First-principles data

MnFeAs (F-43m) | DFT-r2SCAN (remark: doubtful) | formation energy from the elements: -0.08 eV/atom
Y3Tl (R-3m), Sn atom occupying a Tl lattice site, 1-in-9 doping, with +0.75% equibiaxial strain parallel to (111) | MACE-MPA-0 (machine-learned potential) | energy of substitution: -0.90 eV
NbW3Se5Te3 (P1) | r2SCAN+rVV10 | electronic density of states near the Fermi level (within about 0.4 eV): 0.403 states/eV per atom
PtAuAg2 (Pmm2), (110)-oriented surface, film thickness 4.6 Å | DFT-r2SCAN | calculated Eg: 0.00 eV
WCo3Al2 (P4/mmm), (110) surface, 5.8 Å film | optPBE-vdW | electronic density of states near the Fermi level (within about 0.2 eV): 0.889 states/eV per atom
Ba2CuSi2O7 (P-421m), Sb substituting for Si, 1 in 8 | B3LYP | total spin magnetic moment of the cell: 3 μ_B | largest atomic spin magnetic moment: 0.746 μ_B
Cs2SeF4Cl2 (I4/m), (101)-oriented surface, film thickness 17.4 Å | DFT-HSE06 | calculated smallest direct gap: 4.005 eV
NbSi4C5 (P3m1), Ta atom occupying a Nb lattice site, 1/7 substitution | DFT-PBEsol | electronic density of states near the Fermi level (within about 0.4 eV): 0.235 states/eV per atom
LaPt3B (P4mm), Au atom occupying a Pt lattice site (9-fold site), Au doping level: 16.7% | DFT-r2SCAN | a: 4.040 Å | c lattice constant: 5.225 Å | average distance from the impurity site to its closest neighbour: 2.308 Å | change in cell volume per atom: 1.660 %
Ba3Ta4O12 (Im-3m) | MACE-MPA-0 (machine-learned potential) | formation energy from the elements: -3.09 eV/atom
Ti6O (Cmmm), (010)-oriented surface, film thickness 8.1 Å | WC | work function Φ: 2.89 eV
HfNbCrN3 (C2/m) | DFT-r2SCAN (remark: not the ground state) | formation energy from the elements: -1.26 eV/atom
CoNiCuAl (F-43m) | MACE-MPA-0 (machine-learned potential) | bulk elastic modulus: 168 GPa
Y4Ga2O (I4/mmm) | MACE-MPA-0 (machine-learned potential) (remark: without LO-TO splitting) | highest phonon wavenumber at q = 0 (without LO–TO splitting): 402 cm-1
HfZrNb2N4 (P-1) | DFT-PBEsol | electronic density of states near the Fermi level (within about 0.4 eV): 0.290 states/eV per atom
Mo2STe3 (Pmn21) | GW (G0W0 from HSE06) | calculated smallest direct gap: 1.272 eV
MgHfPt2Sb2 (Fdd2), neutral Hf on the Pt site, 24-site supercell | DFT-r2SCAN | average outward movement of the atoms coordinating the defect site: 0.104 Å | displacement d_max of the most displaced host atom: 0.436 Å
KIrS2, (11-20)-oriented slab, thickness ≈ 11 Å, indices referred to the ordered cell, Cs substituted for the outermost K | DFT-PBEsol | calculated smallest direct gap: 0.400 eV
Mg6CdZnS8 (P4/mmm), neutral Mg vacancy (site 2 of 3), 32-site supercell | DFT-PBEsol (remark: doubtful: the moment doesn't fit the electron count, so bands are partly filled on this k-mesh) | total spin magnetic moment of the cell: 1.455 μ_B | largest atomic spin magnetic moment: 0.144 μ_B
CaCu2O3 (Pmmn), Cr substituting for Ca, 1 in 8 | DFT-r2SCAN | spin polarization near the Fermi level: 3.22 % | largest atomic spin magnetic moment: 2.508 μ_B
Nb5Ru6Pt (Immm), (001) surface, 6.3 Å film | DFT-PBEsol | work function Φ: 4.76 eV
Ag3Cu (P4/nmm) | SevenNet-0 (machine-learned potential) | Hill shear modulus: 17.37 GPa | isotropic Young's modulus in the Voigt–Reuss–Hill (VRH) scheme: 49.09 GPa | C11: 115.7 GPa | C12: 77.47 GPa | C13: 89.03 GPa | C33: 104.0 GPa
YZr11 (P6/mmm), neutral Zr vacancy (next to 12 Zr), 36-site supercell | DFT-HSE06 | electronic density of states near the Fermi level (within about 0.4 eV): 0.870 states/eV per atom
Ti3Bi (I4/mcm), (101)-oriented surface, film thickness 11.8 Å | DFT-r2SCAN | calculated Eg: 0.00 eV; vs experiment: bulk Ti3Bi (phase not stated): band gap = 0 eV (a metal, no gap)